- AlCoF6 (R-3, No. 148): rMS-RPBEl spin polarization P close to the Fermi level -100 %, largest local spin magnetic moment μ$_{spin}$ 3.211 μ_B
- Cd3MnS2Se2 (R-3m): DFT-PBEsol spin polarization P close to the Fermi level 68.34 %, largest local spin magnetic moment μ$_{spin}$ 4.175 μ_B
- Ba2RuPbS6 (P4/mmm), at 4 GPa: mBEEF (remark: doubtful) spin polarization P close to the Fermi level -56.24 %
- Ga$_5$NiU (#123): DFT-PBEsol (remark: not the ground state; doubtful) spin polarization P close to the Fermi level 46.52 %, largest local spin magnetic moment μ$_{spin}$ 0.963 μ_B
- Ca3NiN3 (Cmcm): AM05 (remark: doubtful: the smearing may have much effect on the result) spin polarization P close to the Fermi level -9.37 %, largest local spin magnetic moment μ$_{spin}$ 0.311 μ_B
- MnCrVGe (#216), under uniaxial strain of -3.6% in the [110] direction, other dimensions fixed: WC (remark: doubtful: differences from other cells or methods may come from unequal k-meshes, smearings or other settings) spin polarization P close to the Fermi level -44.21 %, largest local spin magnetic moment μ$_{spin}$ 1.105 μ_B, magnetocrystalline anisotropy energy (positive for an easy axis) -0.003 meV/atom, magnetocrystalline anisotropy energy per unit volume (positive values favor an easy axis) -0.039 MJ/m³
- Co3Zn4 (R-3m): AM05 spin polarization P close to the Fermi level -59.38 %, largest local spin magnetic moment μ$_{spin}$ 1.672 μ_B
- CmPt2 (Fd-3m), +1% uniaxial strain along [111], other dimensions held: DFT-PBEsol (remark: doubtful) spin polarization P close to the Fermi level -4.55 %
- CuGeF$_6$ (#148): DFT-r2SCAN spin polarization P close to the Fermi level -100 %, largest local spin magnetic moment μ$_{spin}$ 0.814 μ_B
- FeCl$_2$, 2D sheet, constrained to the CuCl$_2$ lattice: DFT-PBEsol spin polarization P close to the Fermi level -100 %, largest local spin magnetic moment μ$_{spin}$ 3.421 μ_B
- MoVF$_6$ (#139): DFT-PBEsol spin polarization P close to the Fermi level 98.45 %, largest local spin magnetic moment μ$_{spin}$ 2.181 μ_B
- RuCo$_3$Y$_2$Ge$_4$ (#115): SCAN spin polarization P close to the Fermi level 13.57 %, largest local spin magnetic moment μ$_{spin}$ 0.679 μ_B
- Magnéli phase V$_9$O$_{17}$: r²SCAN-L spin polarization P close to the Fermi level 97.55 %
- TiNaCs$_2$Cl$_6$ (#225), external pressure of 6 GPa: DFT (LDA) spin polarization P close to the Fermi level 100 %, largest local spin magnetic moment μ$_{spin}$ 1.019 μ_B
- IrAgCuBr$_6$ (#146), (0001) in-plane biaxial strain of +2.4%, no out-of-plane cell relaxation: DFT (LDA) (remark: doubtful: the smearing may have much effect on the result) spin polarization P close to the Fermi level -18.15 %, largest local spin magnetic moment μ$_{spin}$ 0.188 μ_B
- In$_2$Co$_2$Pd$_3$ (#12), +3% equibiaxial strain in (100): MVS spin polarization P close to the Fermi level -58.29 %, largest local spin magnetic moment μ$_{spin}$ 2.003 μ_B
- Mn$_2$UGe$_2$ (#139): DFT-PBEsol spin polarization P close to the Fermi level 63.92 %, largest local spin magnetic moment μ$_{spin}$ 1.810 μ_B
- BiZrEr (#129), external pressure of 1.5 GPa: DFT-HSE06 spin polarization P close to the Fermi level -78.13 %, largest local spin magnetic moment μ$_{spin}$ 2.264 μ_B
- CuAl2-type FeGe$_2$, +3% uniaxial strain parallel to [100]: DFT-r2SCAN spin polarization P close to the Fermi level -0.83 %, largest local spin magnetic moment μ$_{spin}$ 2.120 μ_B, ΔE vs. the undeformed cell 8.478 meV/atom, stress along the uniaxial loading direction (positive for tension) 6.491 GPa [measured: unstrained FeGe2 (I4/mcm): ordered moment 1 μB (for Fe, 4.2 K, approximate)]
- Zr3VS3Se5 (P3m1): r²SCAN+D3(BJ) spin polarization P close to the Fermi level 19.60 %, largest local spin magnetic moment μ$_{spin}$ 1.417 μ_B
- Ag$_4$NiPt$_5$ (#123), constrained to the Pt$_5$NiZn$_4$ lattice: BEEF-vdW (remark: doubtful) spin polarization P close to the Fermi level -22.20 %
- CrS (#194): DFT (LDA) (remark: not the ground state) spin polarization P close to the Fermi level 37.96 %
- Ga$_2$Co$_2$Se$_5$ (#164), external pressure of 4.5 GPa: DFT-HSE06 spin polarization P close to the Fermi level 100 %, largest local spin magnetic moment μ$_{spin}$ 1.360 μ_B
- Al$_2$CoFe$_5$ (#55), constrained to the Fe$_5$CoGa$_2$ lattice: DFT-PBEsol spin polarization P close to the Fermi level -45.25 %, largest local spin magnetic moment μ$_{spin}$ 2.368 μ_B